First-principles data

triclinic ZrNb2O5 (P-1) by r2SCAN (remark: the magnetic order is undecided) -> magnetic moment 0.03 μB/atom
tetragonal Ca2YFe6As6 (I4/mmm) by r2SCAN -> bulk modulus B 70 GPa
monoclinic FeSnAs (P21) by r2SCAN+rVV10 -> calculated density 7.38 g/cm^3, E_hull (compound itself excluded from the hull) 94 meV per atom, cohesive energy Ec 3.81 eV/atom, electronic density of states at the Fermi level N(EF) 0.35 per eV per atom
orthorhombic Lu2Co3NiTl2 (Pmm2) by r2SCAN (remark: the magnetic order is undecided) -> magnetic moment 0.65 μB/atom